Simulation summary

WC predicts that a slab model of the (110) surface of PdCd (thickness: approx. 11 Å) has an electronic DOS in a window of about ±0.2 eV centered on the Fermi energy of 0.418 states/eV per atom.
GGA-PBEsol gives Ag₃Sc₂AlO₆ (C2/m, #12) a bulk modulus K of 146 GPa.